Simulation summary

YbFe2Ge2 (I4/mmm), (100) surface, 3.9 Å film; PBEsol+SOC (remark: 4f moments left out); total magnetic moment per atom 0.70 μ_B/atom
tetragonal TiFe2Al5 (I4/mmm), (100) facet, film thickness 7.8 Å; HSE; total magnetic moment per atom 0.72 μ_B/atom
IrCo2Ni2Al5 (P4mm), (110) surface, 8.2 Å film; HSE; total magnetic moment per atom 0.21 μ_B/atom
cubic HfNbMnCo (F-43m), (110) facet, film thickness 4.3 Å; PBEsol+SOC; total magnetic moment per atom 0.49 μ_B/atom
Co6Pd (I4/mmm), (100) surface, 6.3 Å film; r²SCAN; total magnetic moment per atom 1.70 μ_B/atom
OsHBrCl5 (Cm); LDA; total magnetic moment per atom 0.00 μ_B/atom
tetragonal NdCuAl3 (I4mm); BEEF-vdW; total magnetic moment per atom 0.68 μ_B/atom
cubic Ca6AlFeO2 (Fm-3m); r²SCAN (remark: doubtful); total magnetic moment per atom 0.33 μ_B/atom
orthorhombic MnFe3PtNi3 (Imm2); HISS; total magnetic moment per atom 2.00 μ_B/atom
VGe2O6 (C2/c); HSE12s; total magnetic moment per atom 0.11 μ_B/atom
MnCo4Pd (P2/m), (110) surface, 4.4 Å film; r²SCAN; total magnetic moment per atom 2.03 μ_B/atom
tetragonal Fe2Pt3Ni (P4/mmm), (101) facet, film thickness 10.4 Å; r²SCAN; total magnetic moment per atom 1.45 μ_B/atom
orthorhombic FeIr3Zn2 (Cmmm); OFR2; total magnetic moment per atom 0.66 μ_B/atom
monoclinic WV3Se8 (Cm); v2-sregTM; total magnetic moment per atom 0.19 μ_B/atom
MnZn (P4/mmm); r²SCAN; total magnetic moment per atom 1.85 μ_B/atom
MoTlO4 (Cmmm); HSE; total magnetic moment per atom 0.17 μ_B/atom